{"formula": "interstitial F in amorphous In-Zn-O with an In/Zn atomic ratio of 5/1", "case": "at a site where it rests at charge -1 as a fluoride ion, with F bonded to Zn at 2.01 Å, In at 2.14 Å, Fermi level at the conduction band minimum, against ½F2", "xc": "HSE06 (relaxed in HSE06)", "remark": "a learned potential made the glass; not checked against measurements; one site in one model", "E_f (q = -1) [eV]": -2.49}
{"formula": "a-InZnO (In:Zn = 1:1)", "case": "O atom (neighbours Zn at 1.90 Å (which has 4 O), Zn at 1.96 Å (4 O), In at 2.18 Å (5 O), In at 2.44 Å (6 O); 1.56 Å from the defect) at an O vacancy (charge +2; the missing O was bonded to 3 In and 2 Zn; nearest metals In at 2.0 Å, In at 2.4 Å, Zn at 2.5 Å, Zn at 2.7 Å and In at 2.7 Å)", "xc": "HSE06 ΔSCF on r2SCAN geometries", "remark": "not checked against measurements; a learned potential made the glass; without the cell's charged background, about 0.2 eV higher per unit of positive charge", "ΔBE(O 1s) relative to the O mean in the defect-free film [eV]": 0.19}